According to r2SCAN, tetragonal BaAu2Ga2 (space group P4/nmm) has a lattice constant a of 4.689 Å and a lattice constant c of 10.38 Å.
At the PBEsol level, Pd4As (space group P-421c) shows a volume of 15.1 Å³/atom.